Simulation summary

Crystal & Symmetry & Method & Formation energy [eV per atom] \\
\hline
Ni5Ge & Cmmm & r2SCAN meta-GGA & -0.13 \\